Simulation summary

| Crystal | Space group | System | Theory | Remark | Result |
|---|---|---|---|---|---|
| Ag1 Co4 Ni3 | P3m1 | - | GGA-PBEsol | without LO-TO splitting | ω_max(Γ) 299 cm-1 |
| W2FePt9 | P4/mmm | - | PET-OMat-S (machine-learned potential) | - | lowest optical phonon frequency at Γ (imaginary shown as negative) 56.96 cm-1 |
| Co3 Cu1 Zr8 | C222 | ε_biax = -1% in the (010) plane | r2SCAN meta-GGA | - | cell length a 5.347 Å; lattice parameter b 9.225 Å; unit-cell parameter c 8.900 Å; crystal density 7.339 g/cm3; mean NN distance 2.689 Å; smallest first-neighbour distance of zirconium 2.641 Å |
| Al2 Mg1 O6 Sn1 | R3 | - | HSE06 hybrid DFT | - | calculated E_gap 5.23 eV |